1. H₃O⁺-mediated Ge–O bond hydrolysis in Ge(OH)F₂–OGe(OH)₃ (GeO₂ cluster model) in aqueous solution, 3 further explicit waters, etchant at 1 mol/L, associative path: ωB97M-V/SMD//B3LYP-D4 (remark: this method missed its lab check; the change with temperature is unreliable; probably too high, as the hydronium must stay beside the bond) ΔG‡ at 80 °C (maximum rise in G from the reactants or any prior minimum) 65.9 kJ mol⁻¹, lg(k/s⁻¹) per bond from Eyring theory at 80 °C and c(etchant) = 1 mol/L 3.1, ΔG‡ at 160 °C (maximum rise in G from the reactants or any prior minimum) 85.2 kJ mol⁻¹, lg(k/s⁻¹) per bond from Eyring theory at 160 °C and c(etchant) = 1 mol/L 2.7